compound	space group	case	functional	result
hexagonal NbNi₂Al	P6₃/mmc	substitutional Ga impurity at the Al site, sublattice concentration 1/8	OFR2	DOS within ~0.4 eV of EF 0.568 states/eV per atom
MgTi2C	P63/mmc	neutral Mg vacancy, 32-atom cell, from the pure elements	PET-OMat-S (machine-learned potential)	defect formation enthalpy ΔHf 1.52 eV
δ-Pd₂Al₃	P3̄m1	-	MS-PBEl	DOS within ~0.4 eV of EF 0.235 states/eV per atom
tetragonal Ta₂Si(100) slab	I4/mcm	slab thickness = 15.3 Å	hybrid DFT (HSE06)	vacuum work function 3.81 eV
rhombohedral ScI₃	R3̄	atomically thin sheet, 3-layer	DFT (LDA)	ionization energy 6.48 eV
Cs2Rb2Ag2PAs	Pm	-	hybrid DFT (HSE06)	computed bandgap 1.74 eV
hexagonal NbPtCu(112̄0) slab	P6̄m2	slab thickness = 10.8 Å	DFT (r2SCAN)	surface energy σ 2.40 J/m^2
Ti3GaN	P4/mbm	(100) surface, 5.7 Å film	DFT (PBEsol)	computed bandgap 0.00 eV